First-principles data

We ran collision theory for hard spheres 5 Å across on BBr3 + SiHCl → BBr2SiHBrCl (insertion, gas phase) (remark: not checked against measurements; no saddle was found, and the real rate may be far lower; may be far slower at low pressure) and found that its upper limit to log₁₀ k at 100 °C (high-pressure limit, k in cm³ molecule⁻¹ s⁻¹) is -9.5, its upper limit to log₁₀ k at 200 °C (high-pressure limit, k in cm³ molecule⁻¹ s⁻¹) is -9.5, its upper limit to log₁₀ k at 300 °C (high-pressure limit, k in cm³ molecule⁻¹ s⁻¹) is -9.4 and its upper limit to log₁₀ k at 400 °C (high-pressure limit, k in cm³ molecule⁻¹ s⁻¹) is -9.4.
We ran transition-state theory on PBEsol on a single adsorbed copper atom on a pseudomorphic copper double layer supported on Pt(111) (remark: not checked against measurements; it's partly embedded in the top layer; the added element's arrangement is assumed; the prefactor is assumed, and may be tenfold off) and found that its kex per path, adatom ↔ surface atom (T = 25 °C) is 5.8e+10 s⁻¹ and its kex per path, adatom ↔ surface atom (T = 100 °C) is 1.4e+11 s⁻¹.
When the band of the bend of OH bonded to Si (mixed with the rock of CH3 bonded to C; the higher in wavenumber of 2 such; one mode per cell) at the reacting site after the step O-HfCl3* + tBuOH → O-HfCl2(OtBu)* + HCl (earlier: HfCl4 binds at O-H and loses Cl as HCl) on hydroxylated (101) face of α-cristobalite SiO2 with 4.9 OH nm⁻² present as single silanols (in-plane cell area of 1.6 nm²) is calculated with rev-vdW-DF2 (remark: not checked against measurements; the product may have lower forms), the absolute IR intensity A per cell (E-field perpendicular to the surface) is 5.3 km/mol.
We ran r2SCAN on H_i near the o-HfO2(100)/a-Al2O3 interface (0.2 Å inside a-Al2O3 from interface 1, coordinated by 1 O (q = +1) or 2 Al (q = -1)) (remark: one site in one model; its depth differs with its charge; the same calculation in HSE06 missed its lab check) and found that its (+1/-1) charge transition level above the VBM of orthorhombic HfO2 is 3.16 eV.
We ran r²SCAN+rVV10 on one adsorbed Ge atom on an Ni(100) substrate (remark: not checked against measurements) and found that its adatom adsorption energy, E_ads = E(slab+atom) − E(slab) − E(atom) is -5.383 eV.
We ran r2SCAN on an O atom (bonded to 3 Ga; 3.04 Å from the defect) at interstitial H (charge +1; as a hydroxyl; nearest metals Ga at 2.3 Å, Ga at 2.3 Å, Ga at 2.5 Å, Ga at 3.3 Å and Ga at 3.3 Å) in non-crystalline Ga-Zn oxide of metal composition Ga:Zn = 5:1 (remark: such values missed their lab check; a learned potential made the glass) and found that its ¹⁷O C_Q is 5.32 MHz and its asymmetry parameter of the nuclear quadrupole interaction is 0.19.
When Cd-substituted Si3Ge (P-4m2, 2.08% of Si atoms replaced, dopant density 7.5×10²⁰ cm⁻³) (ordered (non-random) alloy, ordered array of neutral dopants, site adjacent to 2 Si and 2 Ge atoms, undoped-host r2SCAN cell, site point group C2v, SOC off) is calculated with HSE06 on r²SCAN geometries (remark: not checked against measurements; another form is close in energy, and other methods may prefer it), the Fermi level depth below the valence band maximum (undoped host, rigid-band approximation, same hole concentration) is 0.423 eV and the N(EF) of the undoped host with rigid bands at the same hole concentration is 5.9e+21 per eV per cm³.
We ran r²SCAN+rVV10 on single Zn atom on free-standing monolayer 1H-MoTe2 with one Te of the top layer substituted by O (landing site when arriving from above) and found that its net Bader charge of Zn is 0.21 e, its Hirshfeld atomic spin moment, Zn is 0.00 μB, its total magnetisation is 0.0 μB and its distance of closest approach between Zn and O atoms is 2.19 angstrom.
When an S atom (bonded to 3 Mo at 2.36 to 2.37 Å; 3.2 Å from the defect's centre; 1.5 Å into the monolayer MoS2 from the other interface) at an S vacancy (charge -1; spin moment 1 μB; 1.6 Å into the monolayer MoS2 from the interface) in a stack of amorphous Al2O3 on monolayer MoS2 is calculated with PBEsol ΔSCF on HSE06+D3(BJ) geometries (remark: atoms' shifts narrowly missed their lab check; one small model of the interface), the initial-state part of the S 2p shift (relative to the mean line inside the monolayer MoS2 without the defect) is -0.63 eV and the final-state (screening) part of the S 2p shift (relative to the mean line inside the monolayer MoS2 without the defect) is 0.15 eV.
We ran PBEsol on r²SCAN geometries on Pd interstitial in a-Cu50Ta50 (relaxed from the largest voids, site-averaged) (remark: the same calculation in r2SCAN missed its lab check; a learned potential made the glass; single hops understate the barrier to diffusion) and found that its migration barrier of the lowest-energy single hop, relative to its starting site is 1.34 eV.
We ran r²SCAN on r²SCAN+rVV10 geometries on a surface Si atom (bonded to 3 Ge, and to O of the adsorbate; 2.7 Å below the adsorbate-free surface's top heavy atom) beside reacted N2O (split into N2 (with no bond to the surface) and O (on Si)) on Si0.5Ge0.5(100), with OH on each dimer's Si and H on its Ge, on alternate sides of the row (coverage 0.82 per nm²) (remark: one random arrangement of the alloy; other products may be lower) and found that its Q_Bader of Si (ground state) is 1.18 e and its Si Bader charge (core-hole state, incl. hole charge) is 0.42 e.
We ran HSE06-D3(BJ)//r²SCAN+rVV10 on the reaction O-H* + Al2Cl6 → O-Al2Cl5* + HCl (first ligand exchange) on hydroxylated α-Al2O3(0001) surface bearing 15.3 bridging OH per nm² (in-plane supercell area of 1.37 nm²) (remark: r2SCAN+rVV10 missed its lab check on barriers; a barrierless path may exist; a higher saddle may lie on the way; other bonds change too) and found that its reverse activation energy relative to the adsorbed products is 0.63 eV.
When an In atom (bonded to 5 O; 3.69 Å from the defect) at an O vacancy holding one H (charge +1; as H on metal; the missing O was bonded to 3 In and 1 Zn; nearest metals In at 2.3 Å, In at 2.4 Å, In at 2.4 Å, Zn at 2.7 Å and In at 2.9 Å) in non-crystalline In-Zn oxide of metal composition In:Zn = 2:1 is calculated with r2SCAN (remark: such values missed their lab check, which had only other elements; a learned potential made the glass; the structure isn't a minimum in HSE06; includes a lasting rearrangement of the glass; the sign means little, as η is near 1), the ¹¹⁵In NMR quadrupolar coupling parameter C_Q is 165 MHz and the asymmetry parameter of the nuclear quadrupole interaction is 0.99.
When heavily doped ZnTe (F-43m) with 1.56% substitution of Te by As ([As] = 2.8×10²⁰ cm⁻³) (neutral dopant repeated periodically, cell clamped at the dopant-free r2SCAN+rVV10 lattice, SO coupling ignored) is calculated with LAK on r²SCAN geometries (remark: not checked against measurements), the number of mobile holes per impurity atom is 1.
When a W atom (in Cl4W; bonded to 4 Cl, and to 3 Rh of the surface) of the adsorbed product of the step WCl5 → WCl4* + Cl* on bare Rh(111) (coverage 1.01 per nm²) is calculated with r²SCAN ΔSCF on r²SCAN+rVV10 geometries (remark: not checked against measurements; the product may have lower forms; less sure for a transition metal in a compound), the shift in W 4f7/2 core ionisation energy (binding energy plus adsorbate-free surface work function) relative to tungsten attached to 6 F in WF6 gas is -8.23 eV, the tungsten 4f7/2 chemical shift (initial-state part, relative to tungsten bonded to 6 F in WF6 vapour, after adding the work function of the surface without adsorbates) is -3.62 eV and the final-state (FS) term of the W 4f7/2 CLS (ref. W bound to 6 F in WF6 gas, adsorbate-free surface WF added) is -4.61 eV.
When Hf0.5Zr0.5O2, tetragonal, S.G. P42/nmc, cation sites 9.38% La and 9.38% P (unstressed, disorder represented by a single Hf13Zr13La3P3O64 quasirandom cell) is calculated with HSE06 on r²SCAN+rVV10 geometries (remark: the same calculation in r2SCAN+rVV10 missed its lab check; the tetragonal cell is distorted, and is tetragonal only on average), the total energy relative to monoclinic is -110.5 meV per formula unit.
We ran rev-vdW-DF2 on an ordered monolayer of the thiol C18H38S (R-SH → RS* + ½ H2, R = octadecyl) on clean (100) facet of TiC (remark: this kind of calculation missed its lab check) and found that its coverage Γ of lowest E per molecule (tested at 3.57, 4.29 and 5.36) is 3.57 molecules/nm².
When an additional Cl atom in a-W64B20N16 (in one cell, at the highest saddle of the easiest endless path, with nearby atoms W 2.22, W 2.27, W 2.31, W 2.44, N 2.53, N 2.55, W 2.57 Å away, without zero-point energy) is calculated with r2SCAN (remark: not checked against measurements; a most stable site has a host atom moved to another place, and a lower one may have been missed; an unconverged hop may be higher; for H in metallic glasses such barriers are mostly above the measured ones; a learned potential made the glass), the diffusivity activation energy (Ea) is 5.05 eV.
We ran harmonic transition-state theory on RPBE//rev-vdW-DF2 on the reaction Me-amd* → CH3CNCH3* + CH3N* on Al/Cu-terminated θ-CuAl2(101) (Me-amd: N,N'-dimethylacetamidinate) and found that its decadic logarithm of the forward rate coefficient in s⁻¹ at 200 °C is -0.9, its decadic logarithm of the forward rate coefficient in s⁻¹ at 300 °C is 1.5, its decadic logarithm of the forward rate coefficient in s⁻¹ at 400 °C is 3.2 and its log10 of the reverse rate constant in s⁻¹ at 300 °C, per site at unit coverages is 0.3.
When an In atom (bonded to 5 O; 3.54 Å from the defect) at interstitial H (charge -1; as H on metal; nearest metals Ga at 1.7 Å, Zn at 1.7 Å, Ga at 2.4 Å, In at 2.9 Å and In at 2.9 Å) in amorphous In-Ga-Zn-O (In:Ga:Zn = 3:2:1) is calculated with LAK on r²SCAN geometries (remark: such values missed their lab check, which had only other elements; a learned potential made the glass; usually not the lowest form at this charge), the ¹¹⁵In NMR quadrupolar coupling parameter C_Q is 262 MHz.
When Ag on Zn's site in MgZn7Se8 (F-43m) (an ordered alloy, on the 4b site with 4 Se neighbours at a mean 2.47 Å) is calculated with HSE06, the emission bandwidth at room temperature for electron capture by a center of charge 0 is 0.22 eV.
We ran ωB97X-D3(BJ) on gaseous Hf(OMe)4(NMe3) (name: tetramethoxo(trimethylamine)hafnium) and found that its widest O–Hf–O angle is 118 deg.
We ran RPBE on r²SCAN geometries on vacancy-mediated Cu diffusion in IrAl (Pm-3m, #221) (Al-site substitutional–vacancy pair, vacancy also on the Al site) (remark: the same calculation in r2SCAN missed its lab check; may not be converged with the cell's size; an upper bound) and found that its activation energy of diffusion at a fixed vacancy concentration is 2.42 eV.
We ran ωB97X-D3(BJ) on the gas-phase ligand exchange Cu(iPr-amd) + SiH(CH3)3 → CuH + Si(CH3)3(N(C(CH3)(NCH(CH3)2))(CH(CH3)2)) (iPr-amd: N,N'-diisopropylacetamidinate) and found that its R_Cu–N (reacting bond in reactant 1) is 2.02 angstrom, its Mayer bond order (MBO) of the reactive Cu–N bond in the first reactant is 0.97, its Cu Hirshfeld charge (first reactant) is 0.36 e, its length of the silicon–hydrogen bond that reacts in the second reactant is 1.49 angstrom, its Si–H Mayer bond order in the second reactant (reacting bond) is 0.94 and its Hirshfeld charge on Si in the second reactant is 0.36 e.